First-principles data

BaMgAgGa (space group R3m, #160) by PBEsol → ΔH_f -0.3 eV atom⁻¹
V3B2 (space group Cmcm, #63) by PBEsol → ΔH_f -0.4 eV atom⁻¹; vs experimental value: V3B2 (P4/mbm): formation enthalpy = -72.6 kcal/mol, or -0.63 eV/atom (298 K)
Zr6RuTeSe (space group P-6, #174) by rMS-RPBEl → ΔH_f -0.7 eV atom⁻¹
Mo2InGaO8 (space group C2, #5) by SCAN+rVV10 (remark: doubtful: it includes the strain energy of another functional's geometry) → ΔH_f -2.0 eV atom⁻¹
RbLiZnO2 (space group I-4m2, #119) by SevenNet-l3i5 (machine-learned potential) → ΔH_f -1.5 eV atom⁻¹
Cd2Hg3SeTe4 (space group C2, #5) by PET-MAD-S 1.6 (machine-learned potential) → ΔH_f -0.4 eV atom⁻¹
Li4OBrCl (space group Cmcm, #63) by LDA → ΔH_f -2.0 eV atom⁻¹
Ba3Au (space group Cmcm, #63) by PBEsol → ΔH_f -0.4 eV atom⁻¹
Cu2SiS2Se (space group Imm2, #44) by mBEEF (remark: doubtful: it includes the strain energy of another functional's geometry) → ΔH_f -0.4 eV atom⁻¹
PdAuIn2 (space group P-3m1) by MACE-MPA-0 (machine-learned potential) → ΔH_f -0.4 eV atom⁻¹
Ti2InN (space group R3m, #160) by r2SCAN → ΔH_f -1.2 eV atom⁻¹
SnS (space group Cmc21, #36) by HSE06 (remark: doubtful: it includes the strain energy of another functional's geometry) → ΔH_f -0.4 eV atom⁻¹; vs experimental value: SnS (Pnma): formation enthalpy = -100 kJ/mol (298 K)
Sr4SbBr5 (space group C2/m) by r2SCAN → ΔH_f -2.2 eV atom⁻¹
FeTi2Si2 (space group P4/mbm) by PBEsol → ΔH_f -0.8 eV atom⁻¹
Co4Ni (space group I4/m, #87) by r2SCAN+rVV10 → ΔH_f 0.0 eV atom⁻¹
Fe5Ga (space group C2/m) by r2SCAN → ΔH_f -0.1 eV atom⁻¹
Rh2NiAl (space group Fm-3m, #225) by LDA (remark: doubtful: it includes the strain energy of another functional's geometry) → ΔH_f -0.5 eV atom⁻¹
TcP3 (space group Pnma) by HSE06 (remark: doubtful: it includes the strain energy of another functional's geometry) → ΔH_f -0.6 eV atom⁻¹
AuNi3Sn3 (space group Cm, #8) by PET-OMat-S (machine-learned potential) → ΔH_f -0.2 eV atom⁻¹
Ta3Mo4 (space group I4/mmm, #139) by PBEsol → ΔH_f -0.2 eV atom⁻¹
orthorhombic AgGaSe2 by HSE06 → ΔH_f -0.6 eV atom⁻¹; vs experimental value: AgGaSe2 (I-42d): formation enthalpy = -239.4 kJ/mol (298 K, EMF)
Sr2VInAl2S8 (space group P-42m, #111) by HSE06 → ΔH_f -1.5 eV atom⁻¹
HfZrN2 (space group P-6m2, #187) by LAK (remark: doubtful: it includes the strain energy of another functional's geometry) → ΔH_f -1.8 eV atom⁻¹
CoCu4NiAl6 (space group P2/m, #10) by PBEsol → ΔH_f -0.4 eV atom⁻¹
Mg3ZnAg2F10 (space group Cm, #8) by LDA → ΔH_f -2.9 eV atom⁻¹
SnLa2PbO6 (space group R3) by rMS-RPBEl (remark: doubtful: it includes the strain energy of another functional's geometry) → ΔH_f -2.3 eV atom⁻¹
RhCo3Pt (space group R3m, #160) by r2SCAN+rVV10 (remark: doubtful: it includes the strain energy of another functional's geometry) → ΔH_f 0.0 eV atom⁻¹
YRu2GeSi (space group I4mm) by optB88-vdW (remark: doubtful: it includes the strain energy of another functional's geometry) → ΔH_f -0.7 eV atom⁻¹
K4CdP2 (space group R-3m, #166) by r2SCAN → ΔH_f -0.5 eV atom⁻¹
Ti2CrRh (space group P4/mmm, #123) by r2SCAN+rVV10 → ΔH_f -0.4 eV atom⁻¹
MoW3ReS9Te (space group Cm, #8) by rVV10 → ΔH_f -0.7 eV atom⁻¹
Ge2SeTe (space group R3m, #160) by PBEsol → ΔH_f -0.2 eV atom⁻¹